DFT results

Crystal & Space group & System & Functional & Remark & Result \\
\hline
orthorhombic HfN$_{4}$Si$_{2}$ & Imma, no. 74 & - & r²SCAN+rVV10 & doubtful & hole mass (harmonic mean over directions) 0.689 m_e \\
monoclinic Al$_{2}$BN$_{6}$Sc$_{3}$ & Cm, no. 8 & - & DFT (PBEsol) & - & mean distance from the Sc site to its 4 nearest neighbours 2.093 Å \\
orthorhombic O$_{4}$TiZr & Cmmm, no. 65 & +1.2% (001) biaxial strain & rigid-ion Morse (force field) & - & volume 12 Å³ per atom \\
zinc-blende CSi & - & under uniaxial strain of +1% in the [001] direction & DFT (PBEsol) & - & lowest optical phonon at the zone centre (negative if imaginary) 797.9 cm⁻¹ \\